First-principles data

Task: estimate the r²SCAN+SOC result for orthorhombic Rb$_{2}$S$_{3}$ (Cmc2$_{1}$, #36).
Answer: magnitude of the valence-band spin splitting 6 meV and spin-splitting energy ΔE (CB) 0.00 meV

Q: What does r²SCAN+SOC give for K2SrBe2F8 (R-3m)?
A: The magnitude of the valence-band spin splitting is 0.00 meV, the valence-band spin-splitting constant is 0.00 eV Å, the spin-splitting energy ΔE (CB) is 0.00 meV and the conduction-band spin-splitting constant α is 0.00 eV Å.

Task: estimate the r²SCAN+SOC result for orthorhombic NH$_{4}$PH$_{2}$Se$_{2}$ (Cmme, #67).
Answer: magnitude of the valence-band spin splitting 0.00 meV, valence-band spin-splitting constant 0.00 eV Å, spin-splitting energy ΔE (CB) 0.00 meV and conduction-band spin-splitting constant α 0.00 eV Å

Task: estimate the r²SCAN+SOC result for triclinic CsPb$_{2}$GaF$_{8}$ (P-1, #2).
Answer: magnitude of the valence-band spin splitting 0.00 meV, valence-band spin-splitting constant 0.00 eV Å, spin-splitting energy ΔE (CB) 0.00 meV and conduction-band spin-splitting constant α 0.00 eV Å

Task: estimate the r²SCAN+SOC result for orthorhombic Mg$_{2}$PdO$_{4}$ (Cmmm, #65).
Answer: magnitude of the valence-band spin splitting 0.00 meV, valence-band spin-splitting constant 0.00 eV Å, spin-splitting energy ΔE (CB) 0.00 meV and conduction-band spin-splitting constant α 0.00 eV Å

Task: estimate the r²SCAN+SOC result for vacancy-ordered double perovskite Rb$_{2}$TeI$_{6}$ (P4/mnc, #128).
Answer: magnitude of the valence-band spin splitting 0.00 meV, valence-band spin-splitting constant 0.00 eV Å, spin-splitting energy ΔE (CB) 0.00 meV and conduction-band spin-splitting constant α 0.00 eV Å

Task: estimate the r²SCAN+SOC result for monoclinic Rb$_{3}$TlAc$_{2}$O$_{6}$ (C2/m, #12).
Answer: magnitude of the valence-band spin splitting 0.00 meV, valence-band spin-splitting constant 0.00 eV Å, spin-splitting energy ΔE (CB) 0.00 meV and conduction-band spin-splitting constant α 0.00 eV Å

Task: estimate the r²SCAN+SOC result for monoclinic SiH$_{2}$ (P2$_{1}$/m, #11).
Answer: magnitude of the valence-band spin splitting 0.00 meV, valence-band spin-splitting constant 0.00 eV Å, spin-splitting energy ΔE (CB) 0.00 meV and conduction-band spin-splitting constant α 0.00 eV Å

Task: estimate the r²SCAN+SOC result for rhombohedral La$_{3}$ScS$_{6}$ (R-3, #148).
Answer: magnitude of the valence-band spin splitting 0.00 meV, valence-band spin-splitting constant 0.00 eV Å, spin-splitting energy ΔE (CB) 0.00 meV and conduction-band spin-splitting constant α 0.00 eV Å

Q: What does r²SCAN+SOC give for orthorhombic Rb$_{2}$SrCl$_{4}$ (Pbam, #55)?
A: The magnitude of the valence-band spin splitting is 0.00 meV, the valence-band spin-splitting constant is 0.00 eV Å, the spin-splitting energy ΔE (CB) is 0.00 meV and the conduction-band spin-splitting constant α is 0.00 eV Å.

Task: estimate the r²SCAN+SOC result for rhombohedral Rb$_{4}$CdCl$_{6}$ (R-3c, #167).
Answer: magnitude of the valence-band spin splitting 0.00 meV, valence-band spin-splitting constant 0.00 eV Å, spin-splitting energy ΔE (CB) 0.00 meV and conduction-band spin-splitting constant α 0.00 eV Å

Q: What does r²SCAN+SOC give for triclinic Ba$_{2}$Mg$_{7}$H$_{18}$ (P-1, #2)?
A: The magnitude of the valence-band spin splitting is 0.00 meV, the valence-band spin-splitting constant is 0.00 eV Å, the spin-splitting energy ΔE (CB) is 0.00 meV and the conduction-band spin-splitting constant α is 0.00 eV Å.

Q: What does r²SCAN+SOC give for triclinic C$_{28}$H$_{34}$CdN$_{6}$O$_{10}$ (P-1, #2)?
A: The magnitude of the valence-band spin splitting is 0.00 meV, the valence-band spin-splitting constant is 0.00 eV Å, the spin-splitting energy ΔE (CB) is 0.00 meV and the conduction-band spin-splitting constant α is 0.00 eV Å.

Task: estimate the r²SCAN+SOC result for triclinic C$_{21}$H$_{16}$OS (P-1, #2).
Answer: magnitude of the valence-band spin splitting 0.00 meV, valence-band spin-splitting constant 0.00 eV Å, spin-splitting energy ΔE (CB) 0.00 meV and conduction-band spin-splitting constant α 0.00 eV Å

Task: estimate the r²SCAN+SOC result for monoclinic RbAg$_{2}$PSeS$_{3}$ (Cm, #8).
Answer: magnitude of the valence-band spin splitting 0.00 meV, valence-band spin-splitting constant 0.12 eV Å, spin-splitting energy ΔE (CB) 0.00 meV and conduction-band spin-splitting constant α 0.06 eV Å

Task: estimate the r²SCAN+SOC result for RbBe2ScCl8 (R-3).
Answer: magnitude of the valence-band spin splitting 0.00 meV, valence-band spin-splitting constant 0.00 eV Å, spin-splitting energy ΔE (CB) 0.00 meV and conduction-band spin-splitting constant α 0.00 eV Å